First-principles data

1. In₂Ga₂P₃Bi [R3m]: DFT-r2SCAN volumetric mass density 5.400 g/cm3, mean NN distance 2.501 angstrom, lattice parameter a 4.172 angstrom, unit-cell parameter c 41.07 angstrom, average Bi-site bond length (4 nearest neighbors) 2.665 angstrom
2. Ag₃Cu₃Pt₂ [Fmmm]: DFT-r2SCAN volumetric mass density 12.84 g/cm3, mean NN distance 2.696 angstrom, lattice parameter a 7.362 angstrom, lattice parameter b 7.878 angstrom, unit-cell parameter c 8.065 angstrom, average distance d_avg from Cu to the 12 nearest atoms 2.748 angstrom
3. Nb3V2Zn [Cmmm]: DFT-r2SCAN volumetric mass density 7.833 g/cm3, mean NN distance 2.719 angstrom, lattice parameter a 4.364 angstrom, lattice parameter b 13.14 angstrom, unit-cell parameter c 3.296 angstrom, average distance d_avg from V to the 8 nearest atoms 2.733 angstrom
4. Fe3Al2Sn [P-3m1]: DFT-PBEsol volumetric mass density 7.527 g/cm3, mean NN distance 2.470 angstrom, lattice parameter a 4.128 angstrom, unit-cell parameter c 5.086 angstrom, average Sn-site bond length (8 nearest neighbors) 2.540 angstrom
5. ordered In₀.₂₅Al₀.₇₅As [P-43m], -0.8% uniaxial deformation along [001]: DFT-r2SCAN volumetric mass density 4.275 g/cm3, mean NN distance 2.484 angstrom, shortest Al nearest-neighbour distance 2.466 angstrom, maximum first-shell bond length around aluminum 2.467 angstrom, mean transverse normal strain 0.268 %
6. Ag₂Lu₃YO₄ [Amm2]: DFT-r2SCAN volumetric mass density 8.624 g/cm3, mean NN distance 2.406 angstrom, lattice parameter a 5.432 angstrom, lattice parameter b 5.432 angstrom, unit-cell parameter c 11.66 angstrom, average distance d_avg from Y to the 4 nearest atoms 2.227 angstrom
7. Sn₄S₂SeTe [R3m]: DFT-PBEsol volumetric mass density 5.949 g/cm3, mean NN distance 2.934 angstrom, lattice parameter a 4.199 angstrom, unit-cell parameter c 40.89 angstrom, average Sn-site bond length (6 nearest neighbors) 2.966 angstrom
8. AlZn₂AuY₄ [R-3m]: DFT-r2SCAN volumetric mass density 6.416 g/cm3, mean NN distance 3.064 angstrom, lattice parameter a 5.067 angstrom, unit-cell parameter c 24.80 angstrom, average Au-site bond length (8 nearest neighbors) 3.078 angstrom
9. RuNb₂ [P4/mmm]: DFT-r2SCAN volumetric mass density 9.623 g/cm3, mean NN distance 2.762 angstrom, lattice parameter a 3.207 angstrom, unit-cell parameter c 9.628 angstrom, average Nb-site bond length (8 nearest neighbors) 2.781 angstrom
10. InCoFeV [F-43m]: DFT-PBEsol (remark: not the ground state) volumetric mass density 9.040 g/cm3, mean NN distance 2.558 angstrom, lattice parameter a 5.907 angstrom, average In-site bond length (8 nearest neighbors) 2.558 angstrom
11. HgPb₆Se₇ [I4/mmm]: DFT-r2SCAN volumetric mass density 8.217 g/cm3, mean NN distance 2.937 angstrom, lattice parameter a 4.354 angstrom, unit-cell parameter c 42.56 angstrom, average Hg-site bond length (6 nearest neighbors) 2.982 angstrom
12. InAu₂Ta₂ [I4/mmm]: DFT-r2SCAN volumetric mass density 15.42 g/cm3, mean NN distance 2.869 angstrom, lattice parameter a 3.432 angstrom, unit-cell parameter c 15.93 angstrom, average Au-site bond length (13 nearest neighbors) 3.087 angstrom
13. wurtzite GaSb [P6₃mc]: DFT-r2SCAN volumetric mass density 5.519 g/cm3, mean NN distance 2.652 angstrom, lattice parameter a 4.321 angstrom, unit-cell parameter c 7.127 angstrom, average Ga-site bond length (4 nearest neighbors) 2.655 angstrom; vs expt.: GaSb (F-43m): density = 5.6137 g/cm³ (single crystal, 298 K)
14. AgKRb₄Te₂H₂ [I4/mmm]: DFT-r2SCAN volumetric mass density 3.912 g/cm3, mean NN distance 2.764 angstrom, lattice parameter a 8.025 angstrom, unit-cell parameter c 9.833 angstrom, average distance d_avg from K to the 2 nearest atoms 3.154 angstrom, average distance d_avg from Ag to the 2 nearest atoms 1.763 angstrom
15. ordered Mg₀.₈Zn₀.₂Te [R3m]: DFT-r2SCAN volumetric mass density 4.064 g/cm3, mean NN distance 2.751 angstrom, lattice parameter a 4.516 angstrom, unit-cell parameter c 55.58 angstrom, average Te-site bond length (4 nearest neighbors) 2.770 angstrom
16. AgMgBa [P4/nmm]: DFT-r2SCAN volumetric mass density 4.682 g/cm3, mean NN distance 3.111 angstrom, lattice parameter a 4.733 angstrom, unit-cell parameter c 8.532 angstrom, average Ag-site bond length (4 nearest neighbors) 2.889 angstrom
17. Mn₂NbZr [P4/mmm]: DFT-r2SCAN volumetric mass density 8.064 g/cm3, mean NN distance 2.674 angstrom, lattice parameter a 3.109 angstrom, unit-cell parameter c 6.262 angstrom, average Zr-site bond length (8 nearest neighbors) 2.753 angstrom
18. Al₄BP₅ [R3m]: DFT-r2SCAN volumetric mass density 2.409 g/cm3, mean NN distance 2.250 angstrom, lattice parameter a 3.752 angstrom, unit-cell parameter c 46.40 angstrom, average first-shell bond length around the P site 2.302 angstrom
19. RuNbP [F-43m]: DFT-r2SCAN volumetric mass density 7.580 g/cm3, mean NN distance 2.520 angstrom, lattice parameter a 5.820 angstrom, average P-site bond length (4 nearest neighbors) 2.520 angstrom
20. Mg₂Cd₃S₃Se₂ [R3m]: DFT-r2SCAN volumetric mass density 4.140 g/cm3, mean NN distance 2.509 angstrom, lattice parameter a 4.178 angstrom, unit-cell parameter c 50.94 angstrom, average Mg-site bond length (4 nearest neighbors) 2.531 angstrom
21. Cd2Zn3Se3TeS [Cm]: DFT-HSE06 volumetric mass density 5.289 g/cm3, mean NN distance 2.487 angstrom, lattice parameter a 13.96 angstrom, lattice parameter b 4.151 angstrom, unit-cell parameter c 10.25 angstrom, lattice angle β of the conventional cell 120.2 degrees
22. MgHgO2 [P63/mmc]: DFT-r2SCAN volumetric mass density 7.984 g/cm3, mean NN distance 2.025 angstrom, lattice parameter a 3.196 angstrom, unit-cell parameter c 12.08 angstrom, average Mg-site bond length (6 nearest neighbors) 2.110 angstrom
23. ordered CdSe₀.₅S₀.₅ [P-4m2], m/n superlattice, m = 4, n = 4: DFT-r2SCAN volumetric mass density 5.152 g/cm3, mean NN distance 2.595 angstrom, lattice parameter a 4.252 angstrom, unit-cell parameter c 23.95 angstrom, average distance d_avg from S to the 4 nearest atoms 2.556 angstrom, average distance d_avg from Se to the 4 nearest atoms 2.646 angstrom
24. ZnPt₂Sc₃ [P4/mmm]: DFT-r2SCAN volumetric mass density 9.138 g/cm3, mean NN distance 2.843 angstrom, lattice parameter a 3.331 angstrom, unit-cell parameter c 9.668 angstrom, average Zn-site bond length (14 nearest neighbors) 3.060 angstrom
25. InBa₂AsO₆ [Fm-3m]: DFT-r2SCAN volumetric mass density 7.068 g/cm3, mean NN distance 2.095 angstrom, lattice parameter a 8.075 angstrom, average As-site bond length (6 nearest neighbors) 1.866 angstrom
26. BiMgBaBr [R-3m]: DFT-r2SCAN volumetric mass density 5.188 g/cm3, mean NN distance 3.075 angstrom, lattice parameter a 4.989 angstrom, unit-cell parameter c 40.13 angstrom, average Mg-site bond length (4 nearest neighbors) 3.003 angstrom
27. Cu2In2STeSe2 [C2]: DFT-r2SCAN volumetric mass density 5.602 g/cm3, mean NN distance 2.418 angstrom, lattice parameter a 13.09 angstrom, lattice parameter b 5.848 angstrom, unit-cell parameter c 5.831 angstrom, lattice angle β of the conventional cell 116.4 degrees
28. In₂Cu₄TiHf [P4/mmm]: DFT-r2SCAN volumetric mass density 9.537 g/cm3, mean NN distance 2.702 angstrom, lattice parameter a 4.430 angstrom, unit-cell parameter c 6.300 angstrom, average Hf-site bond length (8 nearest neighbors) 2.750 angstrom
29. VSeCl [C2/m]: rVV10 volumetric mass density 4.488 g/cm3, mean NN distance 2.462 angstrom, lattice parameter b 3.319 angstrom, unit-cell parameter c 5.884 angstrom, average Se-site bond length (3 nearest neighbors) 2.455 angstrom
30. trigonal AgC2N3 [P3121], +2% uniaxial strain along [1-100]: DFT-r2SCAN volumetric mass density 3.342 g/cm3, mean NN distance 1.334 angstrom, shortest N nearest-neighbour distance 1.167 angstrom, maximum first-shell bond length around nitrogen 1.283 angstrom, mean transverse normal strain -0.642 %
31. AlScB₄ [Pmmm]: DFT-r2SCAN volumetric mass density 3.467 g/cm3, mean NN distance 1.975 angstrom, average distance d_avg from Sc to the 12 nearest atoms 2.462 angstrom, average distance d_avg from Al to the 12 nearest atoms 2.440 angstrom
32. Ga₃InCd₂O₈ [R-3m]: DFT-r2SCAN volumetric mass density 6.700 g/cm3, mean NN distance 2.041 angstrom, lattice parameter a 6.115 angstrom, unit-cell parameter c 15.54 angstrom, average Cd-site bond length (4 nearest neighbors) 2.158 angstrom